At the vdW-DF-cx level, ordered MnBr$_{0.5}$I$_{2.5}$ (No. 38) shows a magnetic moment of 1.00 μ_B/atom. At the hybrid DFT (HSE06) level, the (11-20) surface of ZrYB$_4$ (No. 191) (8.0 Å film) shows an E$_{vac}$ − E$_F$ of 3.34 eV.